r²SCAN gives the chromium interstitial in Si2CN4 (space group #41) (remark: this charge state isn't settled) a minimum Cr–N interatomic distance in charge state +1 of 2.00 Å.
r²SCAN gives Cr on Al's site in Al7BN8 (space group Cm) (an ordered alloy, on the 4b site with 4 N neighbours at a mean 1.90 Å) a minimum Cr–N interatomic distance in charge state +3 of 1.69 Å, an off-center distance of the Cr dopant, charge state +3 of 0.12 Å, a minimum Cr–N interatomic distance in charge state +2 of 1.74 Å, an off-center distance of the Cr dopant, charge state +2 of 0.12 Å, a minimum Cr–N interatomic distance in charge state +1 of 1.77 Å and an off-center distance of the Cr dopant, charge state +1 of 0.12 Å.